Computed values

[rev-vdW-DF2] RuOF4 adsorbed on Ru(0001) with a precoverage of 4.9 C2H5 nm⁻², A = 1.02 nm² (remark: this method missed its lab check on clean surfaces; the layer has a lower arrangement that the search missed; the search may have missed a lower arrangement of the layer): adsorption energy ΔE_ads (exothermic negative) = -4.71 eV, adsorption energy relative to that on the clean surface (positive = destabilized) = -0.10 eV
[RPBE//rev-vdW-DF2] AlHI2(ads) on NiAl(100) with Al termination (remark: the same calculation in rev-vdW-DF2 missed its lab check): adsorption energy ΔE_ads (exothermic negative) = -1.97 eV, formation energy referenced to solid Al and gas-phase HI and H2 = -3.42 eV
[r²SCAN+rVV10//rev-vdW-DF2] BH3 adsorbed on Rh(211) already carrying 10.3 B adatoms per square nanometre, A = 1.07 nm² (remark: the same calculation in rev-vdW-DF2 missed its lab check on clean surfaces; the slab's lower magnetic state isn't used): adsorption energy ΔE_ads (exothermic negative) = -2.94 eV, adsorption energy relative to that on the clean surface (positive = destabilized) = 0.12 eV
[RPBE//rev-vdW-DF2] AlH(CH3)2 on Al3Ti(110) with Al termination and an F precoverage of 15.0 per nm², A = 1.4 nm² (remark: the same calculation in rev-vdW-DF2 missed its lab check on clean surfaces; the surface itself rearranges; an adsorbed state may be short-lived; the layer has a lower arrangement that the search missed; may include a further rebuilding of the surface): adsorption energy ΔE_ads (exothermic negative) = -0.16 eV
[optB88-vdW//rev-vdW-DF2] SiH3N(CH3)2 adsorbed on Ni-terminated δ-Ni2Si(100) (axes b < a < c) precovered with 2.9 CH2CHCH2 per nm², A = 1.05 nm² (remark: the same calculation in rev-vdW-DF2 missed its lab check on clean surfaces; the layer rearranges into a higher form than its reference, and a lower one may exist; it may split as it lands): adsorption energy ΔE_ads (exothermic negative) = -1.32 eV
[r²SCAN+rVV10//rev-vdW-DF2] Ir(100) with adsorbed CH2CO (remark: the same calculation in rev-vdW-DF2 missed its lab check): adsorption energy ΔE_ads (exothermic negative) = -2.75 eV, formation energy referenced to gas-phase CH4, H2O and H2 = 1.54 eV
[RPBE-D3//r²SCAN+rVV10] SiMe3(NMe2) adsorbed on bare β-Si3N4(10-10), molecularly adsorbed at 0.76 per nm² (remark: not checked against measurements; a bond of the surface opens): adsorbate binding energy Eb (more negative = stronger binding) = -2.88 eV
[RPBE//rev-vdW-DF2] SiH2I2 adsorbed on Si-terminated NbSi2(10-12) precovered with 13.7 Si per nm², 1.53 nm² cell (remark: the same calculation in rev-vdW-DF2 missed its lab check on clean surfaces; the layer has a lower arrangement that the search missed): adsorption energy ΔE_ads (exothermic negative) = 0.29 eV
[rev-vdW-DF2] SiH3Cl on Mo3Si(110) with Si termination and an I precoverage of 5.9 per nm², A = 1.35 nm² (remark: this method missed its lab check on clean surfaces): adsorption energy ΔE_ads (exothermic negative) = -0.22 eV
[RPBE//rev-vdW-DF2] MoO2Cl2 adsorbed on Mo(321) with a precoverage of 7.2 CO nm⁻², A = 1.11 nm² (remark: the same calculation in rev-vdW-DF2 missed its lab check on clean surfaces; the layer rearranges into a higher form than its reference, and a lower one may exist; it may split as it lands): adsorption energy ΔE_ads (exothermic negative) = -2.45 eV
[rev-vdW-DF2] SiH3Cl* on Si-terminated CoSi2(111) precovered by PF3* at 1.8 nm⁻², A = 1.12 nm² (remark: this method missed its lab check on clean surfaces): adsorption energy ΔE_ads (exothermic negative) = -0.35 eV, adsorption energy relative to that on the clean surface (positive = destabilized) = -0.06 eV
[r²SCAN+rVV10] InMe3 adsorbed on bare α-Al2O3(1-102), molecularly adsorbed at 0.82 per nm² (remark: not checked against measurements): adsorbate binding energy Eb (more negative = stronger binding) = -1.84 eV
[r²SCAN+rVV10 in VASP] SiMe3Cl adsorbed on GaN(0001), with three F for every four top Ga atoms, molecularly adsorbed at 0.95 per nm² (remark: not checked against measurements; the slab has an unscreened polarization field; at best metastable, as a reacted form is lower in r2SCAN+rVV10; a bond of the surface opens): adsorbate binding energy Eb (more negative = stronger binding) = -1.33 eV
[r²SCAN+rVV10] acetylacetone (enol) adsorbed on fluorinated bixbyite In2O3(111), with 10.1 F per nm², coverage 0.56 per nm², intact (remark: not checked against measurements; one of several forms of this termination): adsorbate binding energy Eb (more negative = stronger binding) = -1.51 eV
[rev-vdW-DF2] Ru(chd)(CO)3 adsorbed on Ru/Si-terminated CsCl-type RuSi(110), chd: 1,3-cyclohexadiene (remark: this method missed its lab check): adsorption energy ΔE_ads (exothermic negative) = -1.83 eV, formation energy taking Ru(s), CH4(g), H2O(g) and H2(g) as the reference states = 10.18 eV
[r²SCAN+rVV10] Sn(NMe2)4 adsorbed on bare monoclinic HfO2(001), molecularly adsorbed at 0.95 per nm² (remark: not checked against measurements; the clean slab may have lower forms): adsorbate binding energy Eb (more negative = stronger binding) = -4.40 eV
[optB88-vdW//rev-vdW-DF2] SiH2Cl2/IrSi(011) (b < a < c setting, Si-terminated) with 19.1 Ir/nm² preadsorbed, A = 1.57 nm² (remark: the same calculation in rev-vdW-DF2 missed its lab check on clean surfaces; the surface itself rearranges; it may split as it lands): adsorption energy ΔE_ads (exothermic negative) = -0.76 eV
[rev-vdW-DF2//r²SCAN+rVV10] MeOH adsorbed on bare 4H-SiC(11-20), molecularly adsorbed at 0.93 per nm² (remark: the same calculation in r2SCAN+rVV10 missed its lab check; at best metastable, as a reacted form is lower in r2SCAN+rVV10): adsorbate binding energy Eb (more negative = stronger binding) = -1.63 eV
[ωB97M-V//r²SCAN+rVV10] XeF2 on anatase TiO2(101) fluorinated to 5.2 nm⁻² terminal F plus 5.2 nm⁻² bridging F, molecularly adsorbed at 0.86 per nm² (remark: not checked against measurements): adsorbate binding energy Eb (more negative = stronger binding) = -0.36 eV
[r²SCAN+rVV10//rev-vdW-DF2] H2 adsorbed on Al-terminated γ-TiAl(110) precovered with 4.4 N(CH3)2 per nm², 1.37 nm² cell (remark: the same calculation in rev-vdW-DF2 missed its lab check on clean surfaces; the slab's lower magnetic state isn't used): adsorption energy ΔE_ads (exothermic negative) = -0.07 eV, adsorption energy relative to that on the clean surface (positive = destabilized) = -0.04 eV
[r²SCAN+rVV10] (η⁵-C5H5)Co(CO)2 on bare Al(111), molecularly adsorbed at 0.91 per nm² (remark: this method missed its lab check; partly dissociated, with a bond stretched by over 18%): adsorbate binding energy Eb (more negative = stronger binding) = -1.32 eV
[rev-vdW-DF2//r²SCAN+rVV10] GaMe3 adsorbed on Ge(110), with one H on each top Ge atom, molecularly adsorbed at 0.74 per nm² (remark: not checked against measurements): adsorbate binding energy Eb (more negative = stronger binding) = -0.40 eV
[RPBE-D3//r²SCAN+rVV10] CHF3/InP(110), clean surface, molecularly adsorbed at 0.68 per nm² (remark: the same calculation in r2SCAN+rVV10 missed its lab check): adsorbate binding energy Eb (more negative = stronger binding) = -0.19 eV
[ωB97M-V//r²SCAN+rVV10] atomic N adsorbed on α-quartz SiO2(10-10) with 7.6 vicinal silanols per nm², coverage of 0.76 × 10¹⁴ cm⁻² (remark: the same calculation in r2SCAN+rVV10 missed its lab check; at best metastable, as a reacted form is lower in r2SCAN+rVV10; a bond of the surface opens): adsorbate binding energy Eb (more negative = stronger binding) = -0.20 eV, E(adsorbate/surface) − E(surface) − ½E(N2) = 4.81 eV